Calculated properties

Crystal & Symmetry & Case & Functional & Electron effective mass m* [mₑ] \\
\hline
ordered InTe₀.₁₂₅S₀.₁₂₅Se₀.₇₅ & Cm, #8 & +1.6% biaxial strain in (100), no Poisson relaxation & r²SCAN+D3(BJ) & 0.11 \\